Calculations on orthorhombic BaNd4Se6 (space group Cmcm, orthorhombic) with r²SCAN+rVV10 (remark: 4f levels left out) yield a calculated electronic band gap of 0.00 eV.
Calculations on MnPd2Cu5 (space group Pbam) with r2SCAN yield a crystallographic density Dx of 9.50 g/cc, an energy relative to competing phases of 21 meV/atom, an atomisation energy per atom of 4.03 eV/atom and a density of states at the Fermi level of 0.26 per eV per atom.
With r2SCAN, we obtain for trigonal Ti3ReRh2 (space group P-3m1, trigonal) a volume of 14.8 Å3/atom.
With r2SCAN, we obtain for cubic MgNbFe4(211) (space group F-43m, cubic) a surface energy σ of 2.23 J/m².
Calculations on hexagonal TbIrIn (space group P-62m, hexagonal) with r²SCAN+rVV10 yield an E_form of -0.82 eV/atom.
Calculations on La2InN (space group Cmcm) with a search for surface states (r²SCAN, from the crystal's gap and with no slab) (remark: with no slab calculated) yield a calculated band gap of the surface at the semilocal level of 0.00 eV.
With r2SCAN, we obtain for Ti4AlC3 (space group P63/mmc) a G of 150 GPa and a modulus of elasticity of 353 GPa.
Calculations on orthorhombic Yb3B5O12 (space group Pmna, orthorhombic) with r2SCAN yield an E_form of -3.00 eV/atom.
With r2SCAN, we obtain for LiSrN (space group P42/mmc) a G of 29 GPa and a modulus of elasticity of 76 GPa.
Calculations on monoclinic Pt11CuGe24 (space group P2/m, monoclinic) with r2SCAN yield a net magnetic moment μ of 0.00 μ_B/atom.
With r²SCAN+rVV10, we obtain for monoclinic La5Te5S2 (space group C2/m, monoclinic) a G of 24 GPa and a modulus of elasticity of 62 GPa.
With r2SCAN, we obtain for tetragonal ZrCoSiH (space group P4/nmm, tetragonal) an E_form of -0.71 eV/atom.
With r²SCAN, against HSE06's band edges, we obtain for Se at an interstitial site in orthorhombic MgSiAsP (space group I212121, orthorhombic) a defect donor level below the conduction band edge of 1.15 eV and an energy separation between the deepest defect level and the nearest band edge of 0.73 eV.
With r2SCAN, we obtain for CuZnGaSe3 (space group I-42d) a calculated electronic band gap of 0.78 eV.
Calculations on TlTmS2 (space group R-3m) with r²SCAN+rVV10 (remark: 4f moments left out) yield a net magnetic moment μ of 0.00 μ_B/atom.
With r2SCAN, we obtain for the (001) surface of Zn16Si7CO40 (space group Cm) a surface energy σ of 0.85 J/m².
With r²SCAN+rVV10, we obtain for CaCdO2 (space group P4/mmm) an E_form of -2.31 eV/atom.
With r2SCAN, we obtain for hexagonal CaAcIn(11-20) (space group P63/mmc, hexagonal) a surface energy σ of 0.80 J/m².
With RPBE, we obtain for monoclinic Sc5O6(131) (space group C2/m, monoclinic) (remark: on (131), next to Sc) a RPBE energy barrier for dissociative chemisorption of H2(g) of 0.152 eV, a RPBE transition-state energy for H2 dissociation of 0.15 eV and a final-state energy EFS for H2 dissociation (adjacent fragments, RPBE) of -0.81 eV.
Calculations on tetragonal ErZnAsO(102) (space group P4/nmm, tetragonal) with r2SCAN (remark: on (102), next to Er and O) yield an activation barrier Ea for H2(ads) dissociation calculated with the r2SCAN functional of 0.78 eV, a r²SCAN barrier height Eb for dissociative chemisorption of gaseous H2 of 0.642 eV, a H2 dissociated-state energy with the fragments next to each other (r2SCAN meta-GGA) of 0.63 eV and a transition-state energy ETS for dissociative adsorption of H2 (r²SCAN) of 0.64 eV.
With r2SCAN, we obtain for β-MnNi a mean E_vac for a set of vacancies of 1.29 eV.
Calculations on the (201) surface of Ba2La2Se5 (space group Cmce) with r2SCAN yield a surface energy σ of 0.57 J/m².
With r2SCAN, we obtain for hexagonal LaPtIn (space group P-62m, hexagonal) a net magnetic moment μ of 0.00 μ_B/atom.
Calculations on rhombohedral Ta5W2 (space group R-3m, rhombohedral) with r2SCAN yield a crystallographic density Dx of 17.41 g/cc, an energy relative to competing phases of 5 meV/atom, an atomisation energy per atom of 8.02 eV/atom and a density of states at the Fermi level of 0.94 per eV per atom.
With r²SCAN+U, we obtain for monoclinic Ca2MnTaO6(10-1) (space group P21/m, monoclinic) an E_ads (H2O, metal/metalloid ion site) of -0.94 eV.
With r2SCAN, we obtain for triclinic Ti2Ta4Nb5(102) (space group P-1, triclinic) a workfunction of 4.64 eV.
Calculations on Tl2InGaTe4 (space group I-42m) with r²SCAN+rVV10 yield a G of 16 GPa and a modulus of elasticity of 40 GPa.
Calculations on a neutral Se vacancy in rhombohedral Sr3Bi2Se6 (space group R-3m, rhombohedral) with HSE06+D3 yield a change in net magnetic moment per vacancy of 0.00 μB.
With HSE06, we obtain for trigonal PrTiSbO6 (space group P312, trigonal) (remark: without spin-orbit coupling) a smallest vertical energy difference, up to 5 eV, between the electron band and the next band near the conduction band edge in HSE06 of 0.76 eV.
With r²SCAN+rVV10, we obtain for BeP2 (space group C2/c) a crystallographic density Dx of 2.50 g/cc, an energy relative to competing phases of -218 meV/atom and an atomisation energy per atom of 4.06 eV/atom. In experiments on BeP2 (phase not stated), the density is 2.49 g/cm³.
Calculations on orthorhombic YMg4Pd (space group Pmma, orthorhombic) with MS2 yield a net magnetic moment μ of 0.00 μ_B/atom.
Calculations on tetragonal VMo4Si3(110) (space group I4/mcm, tetragonal) (slab: large) with the study of adsorption in BEEF-vdW (on RPBE's structures) yield a Bayesian error estimate σ for the adsorption energy of chlorine (BEEF-vdW) of 0.15 eV.